Calculated properties

- Zr8O3N (C2/m), (11-1) surface, ending in 2 Zr over ON: r2SCAN work function Φ 3.61 eV
- SnAl5Ba5(10-10) surface (P-6m2), terminated by 2 Ba, with 2 Al beneath: r2SCAN work function Φ 2.44 eV